Calculated properties

With MACE-MPA-0 (machine-learned potential), we obtain for Nb₅ZrN₆ (C2/m, no. 12) an E_form of -1.1 eV atom⁻¹.
Calculations on AlIn₅As₆ (P3m1, no. 156) with LDA yield a cell volume per atom of 27 Å3/atom.
With GGA-PBE, we obtain for a 2D sheet of ScSbTe₃ an average nearest-neighbor distance of 2.908 Å, an out-of-plane distance between the outermost atoms of 7.222 Å, a cell parameter a of 4.189 Å, a unit-cell parameter b of 7.456 Å and an average distance from the Sc site to its 6 nearest neighbors of 2.962 Å.
Calculations on Al₃NPAs (P3m1, no. 156) (uniaxial strain ∥ [0001]: -0.75%) with vdW-DF-cx yield an elastic strain energy of 0.370 meV per atom and a stress along the uniaxial loading direction (positive for tension) of -1.062 GPa.
With PET-OMat-S (machine-learned potential), we obtain for NdLaH₆ (R3̄m, no. 166) a K_0 of 79 GPa.
With GGA-PBEsol, we obtain for alpha-chromia a cell parameter a of 4.847 Å, a c-axis length of 13.74 Å, a D_calc of 5.418 g/cm3, an average nearest-neighbor distance of 1.939 Å, a distance from oxygen to the closest atom in its first coordination shell of 1.939 Å and a longest O bond length in the first coordination shell of 1.999 Å. As measured, it has a = 4.93, c = 13.51 Å and a density of 5.21 g/cm³ (corundum).
Calculations on wurtzite ZnS (P63mc) (+3.6% shear strain between [11-20] and [1-100]) with PET-OMat-S (machine-learned potential) yield a lowest ω_opt(Γ) (< 0 if imaginary) of 72.22 cm⁻¹.
With GGA-PBEsol, we obtain for TiCoK₂O₄ (Pmm2, no. 25) (at 12 GPa) a cell parameter a of 2.897 Å, a unit-cell parameter b of 4.369 Å, a c-axis length of 6.811 Å, a D_calc of 4.795 g/cm3, an average nearest-neighbor distance of 2.032 Å and a distance from potassium to the closest atom in its first coordination shell of 2.361 Å.